Calculated properties

Formula, Space group, Theory, Remark, Energy of mixing from EuRhAl4Si2 and EuRhAl4Ge2 in the P4/mmm structure [meV/atom]
EuRhAl4SiGe, No. 139, r²SCAN, doubtful: it includes the strain energy of another functional's geometry, 1.381